Computed values

a (0001)-oriented AgPd₂Sc₄ surface (space group R3̄m) (14.8 Å film) was studied in r2SCAN+rVV10, where its γ_surf equals 1.23 J/m^2.

A tantalum-for-tungsten substitution in MoWS₂Se₂ (space group Pmn2₁) (1 in 4) was studied in MACE-MPA-0 (machine-learned potential) (remark: doubtful: it includes the strain energy of another functional's geometry), where its substitution energy equals -0.62 eV.

a (110)-oriented ordered NiGa₀.₈Al₀.₂ surface (space group P4/mmm) (8.2 Å film) was studied in DFT (PBEsol), where its γ_surf equals 1.39 J/m^2.

a (110)-oriented FeTi₂ surface (space group I4/mmm) (8.3 Å film) was studied in rMS-RPBEl, where its DOS within ~0.2 eV of E_F equals 0.817 states/eV per atom.

Within hybrid DFT (HSE06), a (110)-oriented Nb₅Ta₄Ti surface (space group P4/mmm) (9.3 Å film) (remark: doubtful: it includes the strain energy of another functional's geometry) is found to have a γ_surf of 2.28 J/m^2.

Within DFT-LDA, a gallium-for-cadmium substitution (next to 4 Te) in Zn₃Cd₂S₂Te₃ (space group Cm) (1 in 6) (remark: doubtful) is found to have a net spin magnetic moment per cell of 0.334 Bohr magnetons and a largest atomic spin magnetic moment of 0.053 Bohr magnetons.

Within DFT (r2SCAN), a neutral Cu interstitial in CoCu3In6 (space group P3m1) (30-atom cell) is found to have a DOS within ~0.4 eV of E_F of 0.308 states/eV per atom.

Au substituting for Cd (site 1 of 4) in Mg3Cd4S6Se (space group Cm) (1 in 8) was studied in DFT-LDA, where its net spin magnetic moment per cell equals 0.958 Bohr magnetons and its largest atomic spin magnetic moment equals 0.196 Bohr magnetons.

Within DFT (r2SCAN), CuTa₂O₆ (copper(II) tantalate) (space group P1̄) (remark: doubtful) is found to have a m_e* of 2.26 mₑ.

Within BEEF-vdW, neutral bismuth on the gold site in Bi₂AuCa (space group P4/nmm) (32-atom cell, from the pure elements) (remark: doubtful: it includes the strain energy of another functional's geometry) is found to have an E_form of 0.98 eV.

The (110) surface of Au8Ag3Ga2 (space group Cmmm) (7.0 Å film) was studied in hybrid DFT (HSE06), where its computed bandgap equals 0.00 eV.

A nitrogen-for-oxygen substitution in a sheet of TlMoOCl₄ (1 in 4) was studied in hybrid DFT (HSE06), where its electron affinity equals 5.73 eV.

PbSiGe₃O₉ (space group P6̄c2) was studied in BEEF-vdW (remark: doubtful: it includes the strain energy of another functional's geometry), where its formation energy referenced to the P6̄c2 phases of PbSi₄O₉ and PbGe₄O₉ equals 40.35 meV atom⁻¹.

Within DFT-LDA, a (010)-oriented Zn₄HgS₂Te₃ surface (space group Cm) (4.1 Å film) (remark: doubtful: it includes the strain energy of another functional's geometry) is found to have a γ_surf of 0.42 J/m^2.

PtSn₂S₃Se₃ (space group P3m1) was studied in DD-RSH-CAM, where its computed widest band gap in the vicinity of the Fermi level equals 0.903 eV and its computed occupied-unoccupied gap equals 0.903 eV.

Within DFT-LDA, Sc8In2AlGa (space group Imm2) (remark: doubtful: it includes the strain energy of another functional's geometry) is found to have a formation energy referenced to the P6̄m2 phases of Sc₄InAl and Sc₄InGa of -2.366 meV atom⁻¹.